| compound | space group | observed | method | remark | ΔE_f [eV atom⁻¹] |
|---|---|---|---|---|---|
| Au2Al | C2/m | Au2Al (γ): formation enthalpy = -104.7 kJ/mol | PET-OMAD-S (machine-learned potential) | - | -0.32 |
| TiP-type hafnium phosphide | - | - | SCAN | - | -1.40 |
| BrLaLiN | R3m | - | DFT (r2SCAN) | - | -1.67 |
| Hg5S2Se2Te | R3m | - | TM | - | -0.09 |
| HfP4Ta3 | Pm-3m | - | r2SCAN+rVV10+SOC | - | -0.68 |
| NbPd8Pt2Ta | C2/m | - | AM05 | doubtful: it includes the strain energy of another functional's geometry | -0.43 |
| In3N6Sc2Y | C2/m | - | DFT (r2SCAN) | - | -1.00 |
| AuZn4Zr | P6/mmm | - | mBEEF | doubtful: it includes the strain energy of another functional's geometry | -0.32 |
| AgLaO2 | P63/mmc | - | DFT (r2SCAN) | - | -2.37 |
| Bi6CaIn3Sr2 | C2/m | - | vdW-DF-cx | - | -0.53 |
| In2SbAlAs4 | R3m | - | DFT (PBEsol) | - | -0.04 |
| AgF4Mg | I4/mcm | - | DFT (PBEsol) | - | -2.19 |
| RhPt3Zn4 | P4/mmm | - | DFT-LDA | - | -0.53 |
| Al2GaInP4 | P-42m | - | MS0 | - | -0.56 |
| Ga3K3S2SeTe3 | P1 | - | DFT-LDA | - | -0.81 |
| NaRhSe2 | R-3m | - | DFT (r2SCAN) | - | -0.83 |
| Au2Zn | Cmc21 | - | DFT (PBEsol) | - | -0.14 |
| CdZn3S4 | P-43m | - | hybrid DFT (HSE06) | doubtful: it includes the strain energy of another functional's geometry | -0.88 |
| NaRhS2 | P-3m1 | - | DFT (r2SCAN) | - | -0.96 |
| Nb2Pt3Ta | P4/mmm | - | DFT (r2SCAN) | - | -0.70 |
| CsKLuInCl6 | R3 | - | r2SCAN+D3(BJ) | doubtful: it includes the strain energy of another functional's geometry | -2.20 |
| Cu3Ga2O6Sc | C2/m | - | DFT (PBEsol) | doubtful: it relaxed to a cell whose proportions differ from the given one's by over 8% | -1.72 |
| BaGaPt | P63/mmc | - | hybrid DFT (HSE06) | doubtful: it includes the strain energy of another functional's geometry | -0.81 |
| C3MoSi2 | I-4m2 | - | DFT (r2SCAN) | - | 0.15 |
| GePW2 | P4mm | - | DFT (r2SCAN) | - | -0.05 |
| CsO8ScW2 | P-3m1 | - | DFT (PBEsol) | - | -2.55 |
| Mo3TiV2C6 | P3m1 | - | hybrid DFT (HSE06) | - | -0.28 |
| Al2CuIrRu2 | F222 | - | r2SCAN+SOC | - | -0.13 |
| Ag2CaIn | P4/mmm | - | PET-OMAD-S (machine-learned potential) | - | -0.21 |
| AgBHg2Se4 | Pmn21 | - | DFT (r2SCAN) | - | -0.19 |
| AsBiSr2Zn | Cmc21 | - | DFT (r2SCAN) | - | -1.01 |
| NbS2Te2W | P3m1 | - | rev-vdW-DF2 | - | -0.62 |